First-principles data

According to PBEsol, the neutral C vacancy (site 1 of 2) in CoTa6C3S6 (C2/m, monoclinic) (32-atom cell, from the pure elements) has a formation energy of 1.89 eV.

According to r2SCAN, neutral Sb on the Hf site in hafnium diantimonide (P4/nmm, tetragonal) (24-atom cell, Sb-rich) has a formation energy of 1.35 eV.

According to PET-OMat-S (machine-learned potential), neutral Al on the Zr site (site 5 of 5) in Al3AgZr12 (P4/mmm, tetragonal) (32-atom cell, from the pure elements) has a formation energy of -0.03 eV.

According to r2SCAN+rVV10, the neutral Te vacancy (8-fold site) in MnCsTe2 (P-1, triclinic) (32-atom cell, from the pure elements) (remark: doubtful: it includes the strain energy of another functional's geometry) has a formation energy of 1.00 eV.

At the LAK level, a neutral Al vacancy in BaSrAl4 (F-43m) (24-atom cell, from the pure elements) (remark: doubtful: it includes the strain energy of another functional's geometry) shows a formation energy of 0.99 eV.

At the PBEsol level, the neutral Sn vacancy (site 1 of 2) in Sn3PtNb12 (Pmmm, orthorhombic) (32-atom cell, from the pure elements) shows a formation energy of 4.73 eV.

At the r2SCAN level, neutral Cu on the Al site in AlCuGe (F-43m, cubic) (24-atom cell, from the pure elements) shows a formation energy of 0.47 eV.

According to HSE06, neutral Sc on the Fe site in AuFeSc2 (P4/mmm, tetragonal) (32-atom cell, from the pure elements) (remark: doubtful: it includes the strain energy of another functional's geometry) has a formation energy of 1.03 eV.

At the PET-MAD-S 1.6 (machine-learned potential) level, the neutral Au vacancy (site 2 of 2) in InAu2Pd (I-4m2, tetragonal) (32-atom cell, from the pure elements) shows a formation energy of 0.50 eV.

At the PBEsol level, a neutral native Al interstitial in Al4PtCeGe2 (R-3m, rhombohedral) (32-atom cell, from the pure elements) shows a formation energy of 0.88 eV.

At the r2SCAN level, the neutral I vacancy (next to 1 Cs, 3 In and 2 K) in ordered Cs0.5K0.5InI2 (P2/m, monoclinic) (32-atom cell, from the pure elements) shows a formation energy of 2.97 eV.

According to r2SCAN+D3(BJ), neutral N at an interstitial site in Cu2RhMg (P4/mmm, tetragonal) (32-atom cell, from the pure elements) has a formation energy of 0.48 eV.